DFT results

[B2GP-PLYP-D3(BJ)//ωB97X-D3(BJ)] gas-phase ion-pair formation e⁻ + c-Si5H10 → H9Si5⁺ (SMILES [SiH]1[SiH2][SiH2][SiH2][SiH2]1) + H⁻ + e⁻, parent molecule: cyclopentasilane (remark: not checked against measurements): thermochemical threshold energy at 0 K = 9.75 eV
[PBE0-D3(BJ)//ωB97X-D3(BJ)] gas-phase electron-impact dissociative ionization e + RhCl2(NH2) → RhCl(NH2)⁺ + Cl + 2e (remark: not checked against measurements; a ground state's spin is unsure): thermochemical threshold energy at 0 K = 11.47 eV